HSE06 predicts that Sr2PbZrO6 (space group P21/c, monoclinic) has a calculated band gap of 3.8 eV.
r2SCAN gives La3ScMg (space group C2/m, monoclinic) an electric field gradient (EFG) Vzz at scandium nuclei of 1.51 ×10²¹ V/m², an EFG asymmetry parameter η at the Sc site of 0.96, a magnitude of the Sc quadrupole coupling constant of 8.04 MHz, a Sc NQR frequency ν_NQR (highest line) of 1.55 MHz, an electric field gradient (EFG) Vzz at magnesium nuclei of 0.73 ×10²¹ V/m² and an EFG asymmetry parameter η at the Mg site of 0.35.
r²SCAN+rVV10 gives AgTe2 (space group Pnnm, orthorhombic) a modulus of rigidity (G) of 14.9 GPa, an elastic modulus of 40.6 GPa, a Poisson's ratio σ of 0.37, a mass density of 6.99 g cm⁻³, a bulk modulus (K) of 49.5 GPa and a universal anisotropy index A^U of 0.42.
r2SCAN predicts that ordered BaAg2Sn1.5Ge0.5 (space group P-4m2, tetragonal) has an absorption cross section per particle volume (C_abs/V) for a small sphere immersed in water, 400 to 700 nm of 27 μm²/μm³ and an absorption cross section per particle volume (C_abs/V) for a small sphere immersed in water, 700 to 1350 nm of 6.3 μm²/μm³.
r2SCAN predicts that Hf2MnCoIr2Al2 (space group P-4m2, tetragonal) has a log-log slope of magnetic moment versus volume of 0.88 and a bulk modulus (K) of 175 GPa.
HSE06 gives C30H40S8 (space group P-1) a calculated band gap of 2.3 eV.
r2SCAN gives Dy3Si3O10F (space group P21/c, monoclinic) a F 2p orbital occupancy per atom of 5.5 and a centroid of the occupied F 2p PDOS (E_VBM = 0) of -3.76 eV.
r2SCAN predicts that Au7Zn2Ga (space group C2/c, monoclinic) has an Au 5d orbital occupancy per atom of 9.7, a band center ε_5d − EF of occupied Au states of -4.80 eV, a Zn 3d orbital occupancy per atom of 10, a band center ε_3d − EF of occupied Zn states of -7.84 eV, a Ga 4s orbital occupancy per atom of 1.4 and a band center ε_4s − EF of occupied Ga states of -7.25 eV.